Computed values

HSE06 on r2SCAN geometries gives an O atom (bonded to 2 In and 2 Zn; 3.37 Å from the defect) at an O vacancy holding two H (charge +2; as one H on metal and a hydroxyl; the missing O was bonded to 1 In, 1 Ga and 1 Zn; nearest metals Ga at 1.6 Å, Zn at 2.0 Å, Zn at 3.0 Å, In at 3.0 Å and In at 3.6 Å) in amorphous InGaZnO4 of low density (5.24 g/cm³) (remark: such values missed their lab check; a learned potential made the glass) a ¹⁷O quadrupolar coupling constant C_Q of -3.34 MHz.